MgIrAgAl (F-43m) by r²SCAN => ρ_calc 9.618 g cm⁻³, mean nearest-neighbor separation 2.701 Å, lattice constant a 6.237 Å, ⟨dNN⟩ (Ag site, 8-fold coordination) 2.701 Å
KLi2Sb (R-3m) by HSE06 => ρ_calc 2.604 g cm⁻³, mean nearest-neighbor separation 2.890 Å, lattice constant a 4.738 Å, unit cell dimension c 17.20 Å, ⟨dNN⟩ (K site, 2-fold coordination) 3.267 Å
Mg3HfTi2Ir3Al3 (Imm2) by r²SCAN => ρ_calc 8.999 g cm⁻³, mean nearest-neighbor separation 2.682 Å, lattice constant a 4.437 Å, lattice parameter b 13.30 Å, unit cell dimension c 6.284 Å, average bond length from Ti to its 8 closest atoms 2.692 Å
Na₃La₃S₃Te₂Se (Cm) by r²SCAN => ρ_calc 4.368 g cm⁻³, mean nearest-neighbor separation 2.977 Å, lattice constant a 7.607 Å, lattice parameter b 13.16 Å, unit cell dimension c 7.406 Å, conventional unit cell angle β 110.1 degrees
MgBi₂ (I4₁22) by r²SCAN => ρ_calc 7.288 g cm⁻³, mean nearest-neighbor separation 2.946 Å, lattice constant a 8.867 Å, unit cell dimension c 5.127 Å, ⟨dNN⟩ (Bi site, 4-fold coordination) 2.993 Å
MnFe₃Ni₂Ge₂ (Fmmm) by r²SCAN => ρ_calc 8.373 g cm⁻³, mean nearest-neighbor separation 2.512 Å, lattice constant a 6.994 Å, lattice parameter b 7.213 Å, unit cell dimension c 7.628 Å, average bond length from Mn to its 12 closest atoms 2.575 Å
MgHg3SeTe3 (R3m) by r²SCAN => ρ_calc 6.773 g cm⁻³, mean nearest-neighbor separation 2.723 Å, lattice constant a 9.089 Å, unit cell dimension c 11.19 Å, ⟨dNN⟩ (Mg site, 4-fold coordination) 2.749 Å
K₂PI₅ (I4mm) by r²SCAN => ρ_calc 3.533 g cm⁻³, mean nearest-neighbor separation 2.986 Å, lattice constant a 8.450 Å, unit cell dimension c 9.789 Å, mean distance between the I site and its first-shell neighbors 2.745 Å
Cs₄ZnSb₂ (R3̄m) by HSE06 => ρ_calc 3.685 g cm⁻³, mean nearest-neighbor separation 3.304 Å, lattice constant a 6.563 Å, mean distance between the Cs site and its first-shell neighbors 3.981 Å
LiAlTe₂ (P3̄m1) by r²SCAN => ρ_calc 4.948 g cm⁻³, mean nearest-neighbor separation 2.855 Å, lattice constant a 4.042 Å, unit cell dimension c 6.860 Å, ⟨dNN⟩ (Te site, 6-fold coordination) 2.898 Å
Sc₃CuAl₃Ge₂ (P6̄2m) by r²SCAN => ρ_calc 4.561 g cm⁻³, mean nearest-neighbor separation 2.615 Å, lattice constant a 6.732 Å, unit cell dimension c 3.939 Å, ⟨dNN⟩ (Cu site, 9-fold coordination) 2.594 Å
Sr₂Zn₄AlGaGe₂ (Amm2) by r²SCAN => ρ_calc 5.582 g cm⁻³, mean nearest-neighbor separation 2.703 Å, lattice constant a 6.087 Å, lattice parameter b 6.091 Å, unit cell dimension c 10.89 Å, average bond length from Ga to its 5 closest atoms 2.565 Å